{"formula": "NiTa4Ge", "sg": "P4/mcc", "xc": "r2SCAN meta-GGA", "N(E_F) with SOC [per eV per atom]": 0.60}
{"formula": "Sn2Ag5Ba", "sg": "Immm", "xc": "r2SCAN meta-GGA", "resistivity–mean free path product along the worst axis [×10⁻¹⁶ Ω m²]": 21.9}
{"formula": "RhTi5", "sg": "P4/mmm", "xc": "r2SCAN meta-GGA", "elastic constant C11 [GPa]": 234, "elastic constant C12 [GPa]": 76.0, "elastic constant C13 [GPa]": 105, "elastic constant C33 [GPa]": 146, "elastic constant C44 [GPa]": 74.1, "elastic constant C66 [GPa]": 48.2}
{"formula": "copper vanadium selenide (Cu3VSe4)", "sg": "P-43m", "xc": "r2SCAN meta-GGA", "energy separation between the two highest valence bands [eV]": 0.00}
{"formula": "Pt4Sr2As2P", "sg": "I-4m2", "xc": "r2SCAN meta-GGA", "electron occupation of the 5d subshell per platinum atom": 9.1, "platinum 5d band centre (filled states only, Fermi level at zero) [eV]": -3.34, "electron occupation of the 4s subshell per arsenic atom": 1.7, "arsenic 4s band centre (filled states only, Fermi level at zero) [eV]": -11.89, "electron occupation of the 4p subshell per arsenic atom": 3.8, "arsenic 4p band centre (filled states only, Fermi level at zero) [eV]": -4.36}
{"formula": "AlCa2SbO6", "sg": "P2_1/c", "xc": "r2SCAN meta-GGA", "absolute value of the nuclear quadrupole coupling constant of aluminum [MHz]": 0.463, "highest-frequency Al NQR line [MHz]": 0.133, "principal EFG component V_zz at the Sb site [×10²¹ V/m²]": 1.01, "η_Q(Sb)": 0.99, "absolute value of the nuclear quadrupole coupling constant of antimony [MHz]": 13.2, "highest-frequency Sb NQR line [MHz]": 3.50}
{"formula": "PaOI2", "sg": "R3m", "xc": "HSE06 hybrid DFT", "calculated E_g [eV]": 1.50}
{"formula": "NiCaAs2", "sg": "Cmcm", "xc": "r2SCAN meta-GGA", "elastic shear modulus [GPa]": 31.0, "Young's modulus (Y) [GPa]": 82.9, "lateral contraction ratio ν": 0.34, "mass density [g/cm^3]": 5.52, "bulk modulus (K) [GPa]": 84.0, "universal anisotropy index A^U": 0.55}
{"formula": "NASICON-type AgSn2P3O12", "xc": "r2SCAN meta-GGA", "electron occupation of the 4d subshell per silver atom": 10, "occupied Ag 4d band centre relative to the VBM [eV]": -0.79, "electron occupation of the 5s subshell per tin atom": 0.6, "occupied Sn 5s band centre relative to the VBM [eV]": -9.46, "electron occupation of the 5p subshell per tin atom": 0.9, "occupied Sn 5p band centre relative to the VBM [eV]": -6.78}
{"formula": "NpPbNa2Cl8", "sg": "P2/m", "xc": "r2SCAN+rVV10", "electron m* at 21° relative to [101] [mₑ]": 26}
{"formula": "Hf4C3S", "sg": "R-3m", "xc": "r2SCAN meta-GGA", "real part of the dielectric constant at a wavelength of 633 nm": -0.81, "imaginary part of the dielectric function at 633 nm": 10}
{"formula": "Sr2Pb2Cu3CmO8", "sg": "P2/m", "xc": "r2SCAN shifted to the HSE06 gap", "589 nm refractive index for polarization 8° off the c-axis": 2.60, "refractive index at 589 nm for light polarized along b": 2.79, "refractive index nearly perpendicular to (100) at a wavelength of 589 nm": 2.79}
{"formula": "BiLa4TeS2", "sg": "Imma", "xc": "r2SCAN+rVV10", "electron occupation of the 5d subshell per lanthanum atom": 2.1, "electron occupation of the 4f subshell per lanthanum atom": 0.2, "lanthanum 4f band centre (filled states only, Fermi level at zero) [eV]": -2.15, "electron occupation of the 6s subshell per bismuth atom": 1.5, "bismuth 6s band centre (filled states only, Fermi level at zero) [eV]": -10.75, "electron occupation of the 6p subshell per bismuth atom": 3.6}
{"formula": "CaCs4Cl6", "sg": "R-3c", "xc": "r2SCAN+rVV10", "m_e* (DOS) [mₑ]": 0.48, "N_C (300 K) [per cm³]": 8.3e+18, "E_CB2 − E_CB1 [eV]": 0.50, "valence-band hole effective mass [mₑ]": 17, "density-of-states mass m_d* for holes [mₑ]": 16, "effective density of states in the valence band at 300 K [per cm³]": 1.6e+21}
{"formula": "orthorhombic bilayer lanthanum nickelate", "sg": "Cmcm", "xc": "r2SCAN+U", "ratio of bulk to shear moduli (K/G)": 2.37, "longitudinal speed of sound [km s⁻¹]": 5.87, "transverse wave speed c_T [km s⁻¹]": 3.05, "average speed of sound [km s⁻¹]": 3.41, "Debye temperature [K]": 436, "minimum lattice thermal conductivity [W/(m K)]": 1.2}
{"formula": "Zn23Zr6Mg", "sg": "Fm-3m", "xc": "r2SCAN meta-GGA", "atomic volume [Å3/atom]": 15.8}